PBE run on Sc2YAlO6 (space group R3, No. 146) (remark: doubtful) finished: average electron effective mass = 1.82 m_0
PBEsol run on NaMnO2 (space group P-1, No. 2) (remark: doubtful) finished: average electron effective mass = 1.90 m_0
r2SCAN run on Pb4SSe3 (space group Imma, No. 74) finished: average electron effective mass = 0.16 m_0
PBE run on Al2SnWO8 (space group Cm, No. 8), +2.25% shear strain between [100] and [010] (remark: doubtful) finished: average electron effective mass = 2.15 m_0
GLLB-SC run on In2GaAlP4 (space group P-4m2, No. 115), +1% biaxial strain in the (001) plane, other dimensions held finished: average electron effective mass = 0.14 m_0
optB88-vdW run on Sc4InN5 (space group C2/m, No. 12) finished: average electron effective mass = 0.42 m_0
mBJ run on Sc5AlIn2N8 (space group P2, No. 3), -2.25% biaxial strain in the (001) plane (remark: doubtful) finished: average electron effective mass = 0.57 m_0
GLLB-SC run on Zn4SSeTe2 (space group P-42m, No. 111) finished: average electron effective mass = 0.13 m_0
LDA run on Ga2Al2SbPAs2 (space group Aem2, No. 39) finished: average electron effective mass = 0.14 m_0
PBEsol run on Cs2InGaSe4 (space group I-42m, No. 121) (remark: doubtful) finished: average electron effective mass = 0.23 m_0
RPBE+U run on Zn2TiSnO6 (space group C2/m) finished: average electron effective mass = 0.35 m_0
GFN1-xTB (tight binding) run on ZrSi5N8 (space group I-4, No. 82) finished: average electron effective mass = 4.13 m_0